Computed values

trigonal V2W2S7Se (P3m1) was studied in HSE06+D3(BJ), where its electronic DOS in a window of about ±0.4 eV centered on the Fermi energy equals 0.040 states/eV per atom, its spin polarization near E_F equals 48.65 % and its maximum local spin moment equals 1.164 μ_B. hexagonal Pd6YSb4 (P-6m2) was studied in DFT (r2SCAN), where its electronic DOS in a window of about ±0.4 eV centered on the Fermi energy equals 0.422 states/eV per atom.